Compound  System  Theory  Remark  E_seg at the most stable site, relative to a bulk CuAl2 interstitial site (negative = bound) [eV]
interstitial O at the coincidence interface of Al-terminated θ-CuAl2(001) with O-terminated α-quartz SiO2(0001)  1 solute per 1.08 nm², 3:5 surface unit cell match, twist angle 15°, SiO2 strain 3.5% and -0.4%  DFT-PBEsol  not checked against measurements; an idealized interface, with no sites tried inside the SiO2; the partner has distorted  -1.01
interstitial H solute at the symmetric tilt grain boundary of θ-CuAl2 with boundary plane (112) and tilt axis [1-10]  one segregated atom for every 0.83 nm² of boundary  RPBE  not checked against measurements  -0.05